{"compound": "amorphous In-Ga oxide (In:Ga = 1:1)", "system": "In atom (neighbours O at 2.04, 2.06, 2.13, 2.18 and 2.27 Å; nearest metal Ga at 3.01 Å; 5.11 Å from the defect) at an O vacancy (charge +1; the missing O was bonded to 2 In and 1 Ga; nearest metals In at 2.0 Å, Ga at 3.1 Å, In at 3.1 Å, Ga at 3.2 Å and Ga at 3.2 Å)", "method": "r²SCAN", "remark": "a learned potential made the glass; this form is never the stable one in HSE06", "integrated s spin density within the atom's PAW sphere [electrons]": 0.004, "spin-up minus spin-down p occupancy of the atom's PAW sphere [electrons]": 0.002, "on-site d spin population (PAW sphere) [electrons]": 0.001}
{"compound": "gaseous Te(SiH3)", "system": "name: (silyl)tellurium", "method": "ωB97X-D3(BJ)", "charge on the Te atom from Hirshfeld population analysis (HPA) [e]": -0.03, "silyl Hirshfeld charge [e]": 0.03, "net Hirshfeld spin population at the Te site": 0.93, "Hirshfeld spin on the silyl ligand": 0.07}
{"compound": "H2 adsorbed on the Ir(111)(2×2)-O surface with O in fcc hollows at 1/4 ML", "system": "coverage 0.98 per nm², reacted: split into 2 × H (on Ir), 1 H-H bond opened", "method": "rev-vdW-DF2", "shortest H-Ir bond length between adsorbate and surface [Å]": 1.60}
{"compound": "reaction MoCp(CO)2(NO)* → Mo(CO)2(NO)* + (Cp)* on Mo(321)", "method": "harmonic transition-state theory on optB88-vdW//rev-vdW-DF2", "remark": "the same calculation in rev-vdW-DF2 missed its lab check on barriers; it probably has a faster way to split; only an estimate, as no saddle converged; further bonds break past the saddle", "log10(k_1/s⁻¹), forward step, T = 200 °C": 1.4, "log10(k_1/s⁻¹), forward step, T = 300 °C": 3.8, "log10(k_1/s⁻¹), forward step, T = 400 °C": 5.5, "log10 of the reverse reaction rate per site in s⁻¹ at unit coverages and 300 °C": -2.9, "log10 of the reactive sticking probability at 300 °C": 0.0}